Q: What does PET-OMat-S (machine-learned potential) give for W2CoIrNi2Si6 (#42)?
A: The bulk modulus K is 172 GPa.

Q: What does PBEsol give for In2Al2SbAs3 (P-4m2)?
A: The bulk modulus K is 59 GPa.

Q: What does MACE-MPA-0 (machine-learned potential) give for LiZrPtIn (#216)?
A: The bulk modulus K is 128 GPa.

Task: estimate the PBEsol result for Zn2ZrTiO6 (#146).
Answer: bulk modulus K 193 GPa

Task: estimate the PBEsol result for Cs3KAu2As2 (#6).
Answer: bulk modulus K 18 GPa

Task: estimate the PET-OMAD-S+D3(BJ) (machine-learned potential) result for Sc2SSe2 (#166).
Answer: bulk modulus K 50 GPa

Task: estimate the PBEsol result for In2B3P5 (#44).
Answer: bulk modulus K 98 GPa

Q: What does HSE06 give for Li4HF3 (#221)?
A: The bulk modulus K is 63 GPa.

Q: What does LDA+SOC give for Fr2KYI6 (#225)?
A: The bulk modulus K is 16 GPa.

Q: What does PBEsol give for HfIrGa (#216)?
A: The bulk modulus K is 158 GPa.

Task: estimate the PET-OMat-S (machine-learned potential) result for ZrMoRu (#107).
Answer: bulk modulus K 180 GPa

Task: estimate the MACE-MPA-0 (machine-learned potential) result for Cd2HgSTe2 (Imm2).
Answer: bulk modulus K 37 GPa

Q: What does HSE12s give for Mg4RhAu (#123)?
A: The bulk modulus K is 67 GPa.

Q: What does PBEsol give for VNi6Cd (P4/mmm)?
A: The bulk modulus K is 204 GPa.

Task: estimate the PBEsol result for K2CaTa2O7 (I4/mmm).
Answer: bulk modulus K 107 GPa

Q: What does HSE06 give for Sc2ZnTiO6 (#148)?
A: The bulk modulus K is 158 GPa.

Q: What does MACE-MPA-0 (machine-learned potential) give for Zr4NiRu (#97)?
A: The bulk modulus K is 123 GPa.

Task: estimate the PBEsol result for Rb3ScBr6 (#148).
Answer: bulk modulus K 13 GPa

Task: estimate the PBEsol result for AgCu5 (#155).
Answer: bulk modulus K 155 GPa

Q: What does PBEsol give for VWC (P31m)?
A: The bulk modulus K is 312 GPa.

Q: What does LDA give for Rb2LiTlI4 (#10)?
A: The bulk modulus K is 18 GPa.

Q: What does PET-OMat-S (machine-learned potential) give for LiAgAl2Te2Se2 (#5)?
A: The bulk modulus K is 39 GPa.

Q: What does PET-OMAD-S (machine-learned potential) give for half-Heusler HfPtGe (F-43m)?
A: The bulk modulus K is 157 GPa.

Task: estimate the r²SCAN result for stannite Cu2HgSiTe4 (I-42m).
Answer: bulk modulus K 54 GPa

Task: estimate the HSE03 result for Sc3FeRh2 (#123) (remark: doubtful).
Answer: bulk modulus K 113 GPa

Task: estimate the SevenNet-l3i5 (machine-learned potential) result for BaZrSe2 (#194).
Answer: bulk modulus K 55 GPa

Task: estimate the PBEsol result for VOsSb (F-43m).
Answer: bulk modulus K 195 GPa

Q: What does MACE-MPA-0 (machine-learned potential) give for ZrNb3C3 (R3m)?
A: The bulk modulus K is 226 GPa.

Task: estimate the MACE-MPA-0 (machine-learned potential) result for AgLiCdSiS4 (#82).
Answer: bulk modulus K 45 GPa

Task: estimate the MACE-MPA-0 (machine-learned potential) result for Ba2AuN (#166).
Answer: bulk modulus K 36 GPa

Task: estimate the PET-OMat-S (machine-learned potential) result for NiCuIn4 (#123).
Answer: bulk modulus K 61 GPa

Q: What does SevenNet-0+D3(BJ) (machine-learned potential) give for scandium orthoniobate (#14)?
A: The bulk modulus K is 195 GPa.